Simulation summary

[LDA] As in −4% strained Si(001) in the presence of H (Δμ = −0.22 eV): surface energy γ = 0.484 J/m2, Δμ at which the surface clears = -1.00 eV, average surface stress τ_avg = 1.05 N/m, distance in chemical potential to a phase boundary = 0.048 eV, energy change upon segregation ΔE_seg = -0.543 eV